With GFN1-xTB (tight binding), we obtain for ordered AlP0.75As0.25 (Pm) a θD from elastic constants of 434.1 K.
Calculations on ScGaAlN3 (P3m1) with DFT-LDA yield a θD from elastic constants of 832.3 K.
With GGA-PBE, we obtain for RuSe2 (Pnnm) (on the lattice of FeSe2) a θD from elastic constants of 431.0 K.
Calculations on MnPtAs (F-43m) with GGA-PBEsol yield a θD from elastic constants of 174.3 K.
Calculations on AlGa2P3 (I-4m2) with GGA-PBEsol yield a θD from elastic constants of 458.0 K.
Experimentally, Si (Fd-3m) has a Debye temperature of 640 K. Calculations on hexagonal diamond silicon with vdW-DF-cx yield a θD from elastic constants of 607.2 K.
With GFN1-xTB (tight binding), we obtain for ordered Si0.5Ge0.5 (C2/m) a θD from elastic constants of 384.9 K.
With r²SCAN, we obtain for InGa2PAs2 (P3m1) a θD from elastic constants of 326.8 K.
With PET-OMat-S (machine-learned potential), we obtain for Zr2TiCrN4 (P2/m) a θD from elastic constants of 637.1 K.
With GGA-PBE, we obtain for In2CN (R-3m) a θD from elastic constants of 420.6 K.
With GGA-PBE, we obtain for ordered Ge0.75Si0.25 (P-4m2) a θD from elastic constants of 390.0 K.
Calculations on Zn2PI (P3m1) with DFT-LDA yield a θD from elastic constants of 215.1 K.
Calculations on GaAlAsSb (R3m) with GGA-PBE yield a θD from elastic constants of 301.7 K.
With PET-OMat-S (machine-learned potential), we obtain for In4AlN4As (Imm2) a θD from elastic constants of 313.8 K.
With GGA-PBE, we obtain for PbSiGe2 (R3m) a θD from elastic constants of 235.2 K.
Calculations on ordered In0.25Ga0.75N (P3m1) with GGA-PBE yield a θD from elastic constants of 522.0 K.
With GGA-PBEsol, we obtain for CsKHCl (P4mm) a θD from elastic constants of 158.6 K.
As measured, AlN (wurtzite, P63mc) has a Debye temperature of 1150 K. With MEAM (force field), we obtain for aluminum nitride (AlN) (P6_3/mmc) (started as NiAs type) a θD from elastic constants of 985.8 K.
With MACE-MPA-0 (machine-learned potential), we obtain for AgBi2 (P2_1/m) a θD from elastic constants of 106.4 K.
Calculations on Li2TaNbO6 (R-3) with DFT-LDA yield a θD from elastic constants of 618.3 K.
Measurements on Mg (P63/mmc) find a Debye temperature of 406 K (calorimetric, low-temperature limit, low-temperature calorimetry). Calculations on magnesium (Mg) (C2/m) with EAM (force field) yield a θD from elastic constants of 379.5 K.
With GFN1-xTB (tight binding), we obtain for In6P5As (C222) a θD from elastic constants of 249.1 K.
With PET-MAD-S 1.6+D3(BJ) (machine-learned potential), we obtain for ordered CdSe0.5Te0.5 (R3m) a θD from elastic constants of 166.4 K.
With GGA-PBE, we obtain for ordered Sn0.5Si0.5O2 (C222_1) a θD from elastic constants of 284.6 K.